DFT results

## As dangling bond (backed by one Al, one Ga and one In) near the interface of Al2O3 on As-terminated In0.5Ga0.5As(001), interface 1 (Al2O3 on the upper As-terminated In0.5Ga0.5As(001) face), 1.1 Å into the In0.5Ga0.5As
HISS results
remark: one site in one model; shallow levels aren't counted
stable defect charge at EF − EV = 0, with EV that of In0.5Ga0.5As: 1 e
thermodynamically stable charge state at EF = E_CBM in In0.5Ga0.5As: -1 e